DFT results

crystal	space group	system	theory	result
tetragonal ordered ZnSn0.5Si0.5N2	I-4, tetragonal	+2% biaxial strain in the (001) plane, other dimensions held	r2SCAN meta-GGA	strain-induced change in total energy 10.93 meV atom⁻¹; average in-plane stress (σ_xx + σ_yy)/2 (tensile > 0) 7.123 GPa
ZnTe	F-43m	+1.2% uniaxial strain along [110]	CHGNet 0.3.0+D3(BJ) (machine-learned potential)	strain-induced change in total energy 0.204 meV atom⁻¹; axial stress under uniaxial loading (tensile positive) 0.254 GPa
AgNCO	Cmcm	-1% biaxial strain in the (100) plane	MACE-MPA-0+D3(BJ) (machine-learned potential)	strain-induced change in total energy 0.701 meV atom⁻¹; average in-plane stress (σ_xx + σ_yy)/2 (tensile > 0) -0.730 GPa
rhombohedral ScAgSe2	R3m, rhombohedral	+1.5% uniaxial strain along [0001]	DFT (PBEsol)	strain-induced change in total energy 1.549 meV atom⁻¹; axial stress under uniaxial loading (tensile positive) 1.455 GPa
monoclinic In2Si2O7	C2/m, monoclinic	-2.4% uniaxial strain along [010], other dimensions held	PET-OMAD-S (machine-learned potential)	strain-induced change in total energy 4.674 meV atom⁻¹; axial stress under uniaxial loading (tensile positive) -5.269 GPa
trigonal NbTi3Sb2P2	P3m1, trigonal	+1.5% uniaxial strain along [0001]	PET-OMat-S (machine-learned potential)	strain-induced change in total energy 1.120 meV atom⁻¹; axial stress under uniaxial loading (tensile positive) 1.179 GPa
TlCdFBr2	P21/m	+1% biaxial strain in the (001) plane	r2SCAN+rVV10	strain-induced change in total energy 0.508 meV atom⁻¹; average in-plane stress (σ_xx + σ_yy)/2 (tensile > 0) 0.327 GPa
rhombohedral LaGaO3	R-3c	+3.6% biaxial strain in the (0001) plane, other dimensions held	DFT (PBEsol)	strain-induced change in total energy 38.54 meV atom⁻¹; average in-plane stress (σ_xx + σ_yy)/2 (tensile > 0) 13.56 GPa
rutile SnO2	P42/mnm	+4.5% shear strain between [100] and [001]	DFT-LDA	strain-induced change in total energy 7.135 meV atom⁻¹; shear component of the stress tensor 4.309 GPa
monoclinic ordered Sr0.5Ca0.5YAu2Zn2	C2/m, monoclinic	-1.2% biaxial strain in the (001) plane	HSE06 hybrid DFT	strain-induced change in total energy 1.929 meV atom⁻¹; average in-plane stress (σ_xx + σ_yy)/2 (tensile > 0) -1.105 GPa
Ba2MgCdZn2Se6	C2/m	+0.8% biaxial strain in the (010) plane	PET-MAD-S 1.6 (machine-learned potential)	strain-induced change in total energy 0.651 meV atom⁻¹; average in-plane stress (σ_xx + σ_yy)/2 (tensile > 0) 0.522 GPa
orthorhombic BaCaBeSb2	Cmc21, orthorhombic	-1.6% biaxial strain in the (100) plane	PET-OMat-S (machine-learned potential)	strain-induced change in total energy 3.587 meV atom⁻¹; average in-plane stress (σ_xx + σ_yy)/2 (tensile > 0) -1.157 GPa